Computed values

monoclinic HfO₂ (P2₁/c), W(Hf) by DD-RSH-CAM (remark: spin-orbit coupling matters here, and is left out; less sure for a partly filled d or f shell; a charge may not be stable) => (1-/0) level relative to the valence band maximum 6.02 eV, (1-/0) level's depth below the conduction band minimum 0.76 eV, (2-/1-) level relative to the valence band maximum 6.18 eV, (2-/1-) level's depth below the conduction band minimum 0.61 eV
monoclinic Ga₂O₃, C(O)–Si(Ga) center, most stable geometry for each charge state by DFT-HSE06 (remark: its two charges lie on unlike sites or axes; not checked against measurements) => (1-/0) level relative to the valence band maximum 3.58 eV, ∂(ε(0/-1) − E_VBM)/∂P 23 meV/GPa, pressure dependence of the (0/-1) level depth below EC, d(EC − ET)/dP 23 meV/GPa
α-N₄Si₃, Zr(Si), Wyckoff 6c, CN = 4 (N), d_avg = 1.74 Å by G0W0 from r2SCAN + r2SCAN relaxation energies (remark: less sure for a partly filled d or f shell; a charge may not be stable; an unsure finite-size correction; the carriers may be the host's own; the host's gap may be too narrow; not converged with the cell's size; not checked against measurements) => (4-/3-) level relative to the valence band maximum 6.18 eV
gold atom replacing sulfur in a free-standing 1T-HfS₂ monolayer by r2SCAN+rVV10 (remark: a shallow level, mostly set by the cell's size; depends on the cell's size; such values missed their lab check) => (0/1+) level relative to the valence band maximum 1.41 eV, (0/1+) level's depth below the conduction band minimum 0.21 eV, (+1/0) charge transition level relative to the vacuum level -5.30 eV